| Compound | Symmetry | System | Method | Result |
|---|---|---|---|---|
| LaYGaSi | #216 | - | r2SCAN meta-GGA | average DOS within approximately ±0.2 eV of the Fermi level 0.584 states/eV per atom; ⟨vF⟩ 4.840 10⁵ m/s; directionally averaged bare plasma frequency 4.410 eV; bulk resistivity × MFP, directional mean 16.19 10⁻¹⁶ Ω m² |
| CTi2 | P-3m1 | - | mBEEF | average DOS within approximately ±0.2 eV of the Fermi level 0.711 states/eV per atom; ⟨vF⟩ 2.705 10⁵ m/s |
| In4Sb3Se | Pmm2 | - | r²SCAN+SOC | average DOS within approximately ±0.2 eV of the Fermi level 0.418 states/eV per atom |
| LuAl2Si2 | #164 | ε_biax = -1.6% in the (0001) plane | DFT (PBEsol) | average DOS within approximately ±0.2 eV of the Fermi level 0.311 states/eV per atom; ΔE vs. the undeformed cell 4.804 meV atom⁻¹; average in-plane stress (tensile positive) -2.632 GPa |